First-principles data

Nb2V3Fe [R-3m] by SevenNet-0 (machine-learned potential) (remark: without LO-TO splitting) → highest Γ-point phonon frequency 276 cm-1
Ti2MnIr2NiAl2 [P-4m2] by BLYP → computed Eg 0.00 eV
BeCdHg4Zn2Te8 [Cm], at 1 GPa by r²SCAN → longest Te bond length in the first coordination shell 2.854 Å, volumetric change -2.199 %
NaAlSiO4 [I-4], with the lattice vectors of AgAlSiO4 by PBEsol → C33 93.89 GPa, C44 38.01 GPa, Poisson's ratio (Voigt–Reuss–Hill average) 0.262, longitudinal sound speed in the polycrystalline material 6.460 km/s, transverse elastic wave velocity in the polycrystal 3.671 km/s, ΘD (elastic) 511.1 K; vs expt.: unstrained NaAlSiO4 (nepheline, P63): Poisson's ratio 0.24 (natural mineral, Southeast Tuva)